LaCo2Al5 (Immm)
functional: r²SCAN
interband contribution to ε2 at 3 eV: 16
interband contribution to ε2 at 5 eV: 10

Au6SiBi2 (Fm-3m)
functional: r²SCAN
interband contribution to ε2 at 3 eV: 12
interband contribution to ε2 at 5 eV: 5.1

La4Cu2Sn5 (C2/m)
functional: r²SCAN
interband contribution to ε2 at 0.5 eV: 61
interband contribution to ε2 at 0.75 eV: 36
interband contribution to ε2 at 1 eV: 26
interband contribution to ε2 at 1.25 eV: 28
interband contribution to ε2 at 1.5 eV: 24
interband contribution to ε2 at 2 eV: 23

V12Rh3Pt (Pmmm)
functional: r²SCAN
interband contribution to ε2 at 3 eV: 17
interband contribution to ε2 at 5 eV: 9.3

Pt3Sb2 (P-3m1)
functional: r²SCAN
interband contribution to ε2 at 3 eV: 13
interband contribution to ε2 at 5 eV: 7.7

Sc4MgAl3 (P4/mmm)
functional: r²SCAN
interband contribution to ε2 at 3 eV: 11
interband contribution to ε2 at 5 eV: 6.6

Ca8Pt2Au3 (Cmmm)
functional: r²SCAN
interband contribution to ε2 at 3 eV: 3.7
interband contribution to ε2 at 5 eV: 4.3

SrLa2Zn9 (R-3m)
functional: r²SCAN
interband contribution to ε2 at 3 eV: 9.6
interband contribution to ε2 at 5 eV: 5.6